DFT results

compound; space group; functional; result
Ti5Fe4Pd; P4/mmm; r2SCAN meta-GGA; "palladium electric field gradient (V_zz) -5.80 ×10²¹ V/m²; asymmetry parameter η of the Pd EFG tensor 0.00; modulus of the palladium nuclear quadrupole coupling e²Qq/h 92.5 MHz; highest nuclear quadrupole resonance frequency of palladium 27.7 MHz"
ScZrCoRu; P4mm; r2SCAN meta-GGA; "scandium electric field gradient (V_zz) 0.01 ×10²¹ V/m²; zirconium electric field gradient (V_zz) 1.19 ×10²¹ V/m²; asymmetry parameter η of the Zr EFG tensor 0.00; modulus of the zirconium nuclear quadrupole coupling e²Qq/h 5.08 MHz; highest nuclear quadrupole resonance frequency of zirconium 1.52 MHz; cobalt electric field gradient (V_zz) -1.65 ×10²¹ V/m²"
Rb2Li5B7O14; Ama2; r2SCAN meta-GGA; "rubidium electric field gradient (V_zz) 3.30 ×10²¹ V/m²; asymmetry parameter η of the Rb EFG tensor 0.21; modulus of the rubidium nuclear quadrupole coupling e²Qq/h 10.6 MHz; highest nuclear quadrupole resonance frequency of rubidium 5.36 MHz"
CaOsF6; R-3; r2SCAN meta-GGA; "calcium electric field gradient (V_zz) -1.26 ×10²¹ V/m²; asymmetry parameter η of the Ca EFG tensor 0.18; modulus of the calcium nuclear quadrupole coupling e²Qq/h 1.24 MHz; highest nuclear quadrupole resonance frequency of calcium 0.265 MHz; fluorine electric field gradient (V_zz) 14.2 ×10²¹ V/m²; asymmetry parameter η of the F EFG tensor 0.28"
Ca5AsN5; Pbcm; r2SCAN meta-GGA; "arsenic electric field gradient (V_zz) -3.30 ×10²¹ V/m²; asymmetry parameter η of the As EFG tensor 0.43; modulus of the arsenic nuclear quadrupole coupling e²Qq/h 24.8 MHz; highest nuclear quadrupole resonance frequency of arsenic 12.8 MHz"
SrCuZn3; Cmcm; r2SCAN meta-GGA; "strontium electric field gradient (V_zz) 2.29 ×10²¹ V/m²; asymmetry parameter η of the Sr EFG tensor 0.50; modulus of the strontium nuclear quadrupole coupling e²Qq/h 16.9 MHz; highest nuclear quadrupole resonance frequency of strontium 2.75 MHz; copper electric field gradient (V_zz) 1.77 ×10²¹ V/m²; asymmetry parameter η of the Cu EFG tensor 0.51"
La3Rh2PdSn3; P-62m; r2SCAN meta-GGA; "palladium electric field gradient (V_zz) 0.53 ×10²¹ V/m²; asymmetry parameter η of the Pd EFG tensor 0.00; modulus of the palladium nuclear quadrupole coupling e²Qq/h 8.44 MHz; highest nuclear quadrupole resonance frequency of palladium 2.53 MHz; tin electric field gradient (V_zz) 11.1 ×10²¹ V/m²; asymmetry parameter η of the Sn EFG tensor 0.22"
α-strontium metatantalate; -; r2SCAN meta-GGA; "strontium electric field gradient (V_zz) 7.18 ×10²¹ V/m²; asymmetry parameter η of the Sr EFG tensor 0.10; modulus of the strontium nuclear quadrupole coupling e²Qq/h 53.0 MHz; highest nuclear quadrupole resonance frequency of strontium 8.82 MHz; tantalum electric field gradient (V_zz) -10.8 ×10²¹ V/m²; asymmetry parameter η of the Ta EFG tensor 0.53"
YZrCu2Ga2; P-6m2; r2SCAN meta-GGA; "yttrium electric field gradient (V_zz) -6.76 ×10²¹ V/m²; asymmetry parameter η of the Y EFG tensor 0.00; zirconium electric field gradient (V_zz) -1.86 ×10²¹ V/m²; asymmetry parameter η of the Zr EFG tensor 0.00; modulus of the zirconium nuclear quadrupole coupling e²Qq/h 7.90 MHz; highest nuclear quadrupole resonance frequency of zirconium 2.37 MHz"
Rb2NaNiBr6; R-3m; r²SCAN+U+rVV10; "rubidium electric field gradient (V_zz) 0.92 ×10²¹ V/m²; asymmetry parameter η of the Rb EFG tensor 0.00; modulus of the rubidium nuclear quadrupole coupling e²Qq/h 2.97 MHz; highest nuclear quadrupole resonance frequency of rubidium 1.49 MHz; sodium electric field gradient (V_zz) -0.15 ×10²¹ V/m²; asymmetry parameter η of the Na EFG tensor 0.00"
BaLa2TeO7; P2_1/c; r2SCAN meta-GGA; "barium electric field gradient (V_zz) -9.35 ×10²¹ V/m²; asymmetry parameter η of the Ba EFG tensor 0.67; modulus of the barium nuclear quadrupole coupling e²Qq/h 53.3 MHz; highest nuclear quadrupole resonance frequency of barium 28.6 MHz; tellurium electric field gradient (V_zz) -3.42 ×10²¹ V/m²; asymmetry parameter η of the Te EFG tensor 0.21"
Li2GeVO5; P4/nmm; r²SCAN+U; "lithium electric field gradient (V_zz) 0.30 ×10²¹ V/m²; asymmetry parameter η of the Li EFG tensor 0.05; modulus of the lithium nuclear quadrupole coupling e²Qq/h 0.291 MHz; highest nuclear quadrupole resonance frequency of lithium 0.146 MHz; germanium electric field gradient (V_zz) -0.009 ×10²¹ V/m²; asymmetry parameter η of the Ge EFG tensor 0.43"
Ti3Pd2Si3; Cmcm; r2SCAN meta-GGA; "palladium electric field gradient (V_zz) -2.41 ×10²¹ V/m²; asymmetry parameter η of the Pd EFG tensor 0.01; modulus of the palladium nuclear quadrupole coupling e²Qq/h 38.5 MHz; highest nuclear quadrupole resonance frequency of palladium 11.5 MHz"
C15H11Cl2NO2; P-1; r²SCAN+rVV10; "nitrogen electric field gradient (V_zz) -5.82 ×10²¹ V/m²; asymmetry parameter η of the N EFG tensor 0.72; modulus of the nitrogen nuclear quadrupole coupling e²Qq/h 2.87 MHz; highest nuclear quadrupole resonance frequency of nitrogen 2.67 MHz"
HgGeSb2; I-42d; r²SCAN+rVV10; "antimony electric field gradient (V_zz) -21.6 ×10²¹ V/m²; asymmetry parameter η of the Sb EFG tensor 0.72; modulus of the antimony nuclear quadrupole coupling e²Qq/h 283 MHz; highest nuclear quadrupole resonance frequency of antimony 78.5 MHz"
Aurivillius-phase SBT; Cmc2_1; r2SCAN meta-GGA; "strontium electric field gradient (V_zz) -2.86 ×10²¹ V/m²; asymmetry parameter η of the Sr EFG tensor 0.42; modulus of the strontium nuclear quadrupole coupling e²Qq/h 21.1 MHz; highest nuclear quadrupole resonance frequency of strontium 3.47 MHz; bismuth electric field gradient (V_zz) -47.9 ×10²¹ V/m²; asymmetry parameter η of the Bi EFG tensor 0.44"
ZrCo6Zn5; Cmmm; r2SCAN meta-GGA; "zirconium electric field gradient (V_zz) -2.46 ×10²¹ V/m²; asymmetry parameter η of the Zr EFG tensor 0.22; modulus of the zirconium nuclear quadrupole coupling e²Qq/h 10.5 MHz; highest nuclear quadrupole resonance frequency of zirconium 3.11 MHz"
La2Sc2Si2N; I4/mmm; r2SCAN meta-GGA; "lanthanum electric field gradient (V_zz) -1.12 ×10²¹ V/m²; asymmetry parameter η of the La EFG tensor 0.00; modulus of the lanthanum nuclear quadrupole coupling e²Qq/h 5.58 MHz; highest nuclear quadrupole resonance frequency of lanthanum 1.20 MHz; scandium electric field gradient (V_zz) -7.87 ×10²¹ V/m²; asymmetry parameter η of the Sc EFG tensor 0.13"
WFe2B; Cmcm; r2SCAN meta-GGA; "tungsten electric field gradient (V_zz) 14.6 ×10²¹ V/m²; asymmetry parameter η of the W EFG tensor 0.85; iron electric field gradient (V_zz) 1.16 ×10²¹ V/m²; asymmetry parameter η of the Fe EFG tensor 0.47; boron electric field gradient (V_zz) 0.04 ×10²¹ V/m²"
YCuSnS3; Pnma; r2SCAN meta-GGA; "tin electric field gradient (V_zz) -6.00 ×10²¹ V/m²; asymmetry parameter η of the Sn EFG tensor 0.83"
Cu2HgSiS4; I-42m; r2SCAN meta-GGA; "sulfur electric field gradient (V_zz) 8.42 ×10²¹ V/m²; asymmetry parameter η of the S EFG tensor 0.63; modulus of the sulfur nuclear quadrupole coupling e²Qq/h 14.1 MHz; highest nuclear quadrupole resonance frequency of sulfur 7.52 MHz"
FePt9Ga2; P4/mmm; r2SCAN meta-GGA; "iron electric field gradient (V_zz) -0.81 ×10²¹ V/m²; asymmetry parameter η of the Fe EFG tensor 0.33; gallium electric field gradient (V_zz) 0.20 ×10²¹ V/m²; asymmetry parameter η of the Ga EFG tensor 0.17; modulus of the gallium nuclear quadrupole coupling e²Qq/h 0.847 MHz; highest nuclear quadrupole resonance frequency of gallium 0.425 MHz"
LiTlOs2O8; C2/m; r2SCAN meta-GGA; "lithium electric field gradient (V_zz) -0.07 ×10²¹ V/m²; asymmetry parameter η of the Li EFG tensor 0.10; modulus of the lithium nuclear quadrupole coupling e²Qq/h 0.069 MHz; highest nuclear quadrupole resonance frequency of lithium 0.035 MHz; thallium electric field gradient (V_zz) -9.81 ×10²¹ V/m²; asymmetry parameter η of the Tl EFG tensor 0.22"
Ag2ZrTeO6; R-3; r2SCAN meta-GGA; "silver electric field gradient (V_zz) 5.46 ×10²¹ V/m²; asymmetry parameter η of the Ag EFG tensor 0.00; zirconium electric field gradient (V_zz) -0.058 ×10²¹ V/m²; asymmetry parameter η of the Zr EFG tensor 0.00; modulus of the zirconium nuclear quadrupole coupling e²Qq/h 0.245 MHz; highest nuclear quadrupole resonance frequency of zirconium 0.073 MHz"